Computed values

r2SCAN+D4 run on trigonal PtGa2V2Te7 (P3m1) finished: bulk modulus = 35 GPa
AMSET without the carriers' screening of phonons (r2SCAN's bands fitted to HSE06's, with spin-orbit coupling) run on tetragonal Sr3BN3 (P4/mmm), temperature: 900, bands: hse06, carriers: electrons, doping: 19 finished: mobility of electrons at 900 K by AMSET = 10 cm²/(V s), mobility of electrons at 900 K by AMSET along the second-best axis = 8 cm²/(V s), share of polar phonons in the pure crystal's scattering of electrons at 900 K = 99 %, rate at which polar phonons scatter electrons in the pure crystal at 900 K = 444.4 per ps, mobility with 10¹⁹ electrons per cm³ at 900 K by AMSET = 10 cm²/(V s), conductivity with 10¹⁹ electrons per cm³ at 900 K by AMSET = 16 S/cm
r2SCAN+U run on cubic MgNi3O4 (Pm-3m), temperature: 300, grain: 20 (remark: without scattering by spins) finished: lattice thermal conductivity in its best direction at 300 K by the Boltzmann equation in r2SCAN+U = 45.97 W/(m K), mean lattice thermal conductivity with one isotope of each element at 300 K by the Boltzmann equation in r2SCAN+U = 47.41 W/(m K), lattice thermal conductivity along a at 300 K by the Boltzmann equation in r2SCAN+U = 45.97 W/(m K), lattice thermal conductivity along b at 300 K by the Boltzmann equation in r2SCAN+U = 45.97 W/(m K), lattice thermal conductivity along c at 300 K by the Boltzmann equation in r2SCAN+U = 45.97 W/(m K)
DFT (r2SCAN) run on cubic ZnPd3Se4 (P-43n), (111) facet finished: surface energy = 0.76 J/m²
DFT-PBEsol run on W2Mo5Tc4RuAl2 (P4/mmm) finished: density = 11.28 g/cm³, energy above competing phases = 34 meV/atom, states at Fermi level = 0.65 per eV per atom
DFT (r2SCAN) run on cubic Ba3LaTi4O12 (Im-3m) finished: shear modulus = 110 GPa, Young's modulus = 275 GPa
hybrid DFT (HSE06) run on orthorhombic PdPtS2 (Pmna) finished: calculated band gap = 1.26 eV
DFT (LDA) run on cubic Er3MgHg4 (Im-3m), (110) facet finished: surface energy = 1.10 J/m²
DFT (r2SCAN) run on tetragonal LaB2C2 (P4/mbm), spin-orbit: if heavy finished: logarithmic mean energy of the phonons that couple = 36.8 meV, London penetration depth without defects in r2SCAN, with any correction for spin-orbit coupling = 49 nm, coherence length without defects in r2SCAN, with any correction for spin-orbit coupling = 5441 nm, product of λ and the phonons' mean square energy in r2SCAN, with any correction for spin-orbit coupling = 1037 meV²
DFT (r2SCAN) run on gamma-WO3, (001) facet finished: surface energy = 1.98 J/m²
DFT (r2SCAN) run on CuBTe2 (I-42d) finished: formation energy = 0.10 eV per atom
harmonic phonons (r2SCAN+rVV10, with PBEsol+U's Born charges) run on orthorhombic BaMn2OTe2 (Imm2) finished: lowest optical phonon at Γ (negative if imaginary) by r2SCAN = 65 cm⁻¹, highest phonon at Γ without the LO shift by r2SCAN = 590 cm⁻¹, lowest phonon among the waves that double the cell (negative if imaginary) by r2SCAN = 39 cm⁻¹, most imaginary phonon (negative, or 0 if there is none) by r2SCAN = 0 cm⁻¹, top of the phonon spectrum by r2SCAN = 632 cm⁻¹, mean phonon frequency by r2SCAN = 166 cm⁻¹
Boltzmann equation in r2SCAN run on orthorhombic CaSn2O5 (Cmcm) finished: share of the lattice thermal conductivity that is tunnelling between modes at 300 K by the Boltzmann equation in r2SCAN = 8.45 %, ratio of the best direction's lattice thermal conductivity to the worst's at 300 K by the Boltzmann equation in r2SCAN = 1.26, lattice thermal conductivity in its worst direction at 300 K by the Boltzmann equation in r2SCAN = 4.08 W/(m K), mean width of the phonons, as a share of their frequency, in r2SCAN at 300 K = 3.3 %, mean lattice thermal conductivity at 300 K by the Boltzmann equation in r2SCAN = 4.53 W/(m K)
DFT (r2SCAN) run on trigonal LaBiHf2O7 (P3121) finished: bulk modulus = 121 GPa
hybrid DFT (HSE06) run on cubic Mg4B6O12S (I-43m) finished: calculated least direct gap = 7.31 eV
DFT (r2SCAN) run on orthorhombic Zn2MnS3 (Imm2) finished: calculated band gap = 2.62 eV
DFT (r2SCAN) run on hexagonal Y8CuP5S3 (P63/mmc) finished: density = 4.70 g/cm³, energy above competing phases = 33 meV/atom, cohesive energy = 5.62 eV/atom, states at Fermi level = 0.33 per eV per atom
r2SCAN+rVV10 run on trigonal ZrN (P-3m1) finished: calculated band gap = 0.00 eV [experimental value: ZrN (phase not stated): band gap 0 eV (metallic, no gap)]
DFT (r2SCAN) run on triclinic NaPb2LaSnSe5 (P1) finished: calculated band gap = 1.33 eV
optB86b-vdW run on Ag2Bi4WO10 (Pc) finished: density = 9.13 g/cm³, energy above competing phases = 17 meV/atom
r2SCAN+rVV10 run on rhombohedral Pb3GeTe3S (R3m) finished: net magnetic moment = 0.00 μB per atom
DFT (r2SCAN) run on monoclinic Sb2O2(SO4) (C2/c) finished: net magnetic moment = 0.00 μB per atom
hybrid DFT (HSE06) run on orthorhombic Ca2PtO4 (Pbca) finished: lattice thermal conductivity in its best direction at 300 K by the Boltzmann equation in HSE06 = 5.06 W/(m K)
DFT (r2SCAN) run on tetragonal La2NiN2 (I4/mmm) finished: formation energy = -1.25 eV per atom